Simulation summary

Task: estimate the r²SCAN+rVV10 result for orthorhombic perovskite calcium zirconium sulfide.
Answer: bulk modulus B_0 76 GPa